Computed values

the reaction Ti(C6H6)2(g) + 2 SiHCl3(g) + 4 H2(g) → TiSi2(s) + 4/3 C6H6(g) + 2 C2H4(g) + 6 HCl(g) by rev-vdW-DF2 (remark: this method missed its lab check, putting depositions too far uphill) → electronic reaction energy 3.34 eV, reaction free energy with each gas at 1 bar (200 °C) 1.72 eV, reaction free energy with each gas at 1 bar (300 °C) 1.33 eV, reaction free energy with each gas at 1 bar (400 °C) 0.95 eV
hexagonal TaN (P-6m2), solute Bi atoms, chemical-potential range limited by precipitation of the pure elements or by vacancies forming spontaneously, without other compounds as competing phases by PBEsol on r2SCAN geometries (remark: the same calculation in r2SCAN missed its lab check; this route is in doubt) → equilibrium activation energy of diffusion by Ta vacancies, from its most stable site (Ta-rich) 6.77 eV, equilibrium activation energy of diffusion by N vacancies, from its most stable site (Ta-rich) 10.25 eV, equilibrium activation energy of diffusion by Ta vacancies, from its most stable site (N-rich) 4.11 eV, equilibrium activation energy of diffusion by N vacancies, from its most stable site (N-rich) 18.26 eV
cubic Ta (Im-3m), La diffusion by exchange with a vacancy, substitutional on the Ta site, paired with V_Ta by PBEsol on r2SCAN geometries (remark: the same calculation in r2SCAN missed its lab check on differences between solutes) → activation energy of diffusion with equilibrium vacancies 3.40 eV, activation energy of diffusion at a fixed vacancy concentration 0.13 eV
monoclinic ZrO<sub>2</sub> (P2<sub>1</sub>/c), Y-F pair (Y<sub>Zr</sub>–F<sub>i</sub>), charge -2, atom: F with 2 Zr at 2.22 to 2.28 Å, 7 O at 2.35 to 2.78 Å and 1 Y at 2.43 Å, part of the defect by PBEsol ΔSCF on r2SCAN geometries (remark: such values missed their lab check, which had only other elements) → core-level F 1s binding-energy shift (relative to F on O's site at charge +1) -1.92 eV
the reaction Rh(Me-amd)(CO)2* → Rh(CH3NC(CH3)NCH2)(CO)2* + H* on Rh(111) precovered with 5.1 C2H5 per nm², 1.57 nm² cell, Me-amd: N,N'-dimethylacetamidinate by harmonic transition-state theory on r2SCAN+rVV10//rev-vdW-DF2 (remark: the same calculation in rev-vdW-DF2 missed its lab check on clean surfaces' barriers; a ligand is bound by another atom than usual; the slab's lower magnetic state isn't used; may be too fast, as any rise to the separated fragments isn't counted) → log10 of the forward rate constant in s⁻¹ (200 °C) 3.1, log10 of the forward rate constant in s⁻¹ (300 °C) 4.8, log10 of the forward rate constant in s⁻¹ (400 °C) 6.0
cubic Mo (Im-3m), (100) cleavage through a layer of substitutional Cu on Mo sites, copper sheet concentration 2.52/nm², equivalent to 1 in every 4 primitive planar cells, neutral supercell, split at an interlayer distance of 1.58 Å by PBEsol on rescaled r2SCAN geometries (remark: not checked against measurements; may be of another magnetic state) → change in the rigid work of separation per Cu atom (from the pure crystal's) -2.00 eV, peak traction (in rigid separation, estimated at r2SCAN's peak opening) 38.9 GPa, relative change in the peak traction (from the pure crystal's, estimated at r2SCAN's peak opening) -7.9 %
cubic ScAl (Pm-3m), K diffusion by exchange with a vacancy, substitutional on the Al site, paired with V_Al by optB86b-vdW on r2SCAN geometries (remark: the same calculation in r2SCAN missed its lab check; the whole cell distorts, so it may depend on the cell's size) → activation energy of diffusion at a fixed vacancy concentration 2.12 eV
solid Yb(hmds)2(tmeda), molecular solid, space group: C2/c, formula units per primitive cell: 2 by PBE0-D4//rev-vdW-DF2 (remark: the same calculation in rev-vdW-DF2 missed its lab check on differences between like compounds) → static sublimation energy (no vibrations) 139.0 kJ/mol, sublimation enthalpy at 298 K (estimated as the static energy minus 2RT) 134.0 kJ/mol, D4 dispersion part of the static sublimation energy 145.1 kJ/mol